Calculated properties

1. C3GeSi4 (P-43m, no. 215), uniaxial strain ε = +2% along [111]: r2SCAN atomic volume 12.9 Å³/atom
2. Ni3O5Zn2 (R-3m, no. 166), magnetic ordering: ferromagnetic: PBE atomic volume 9.7 Å³/atom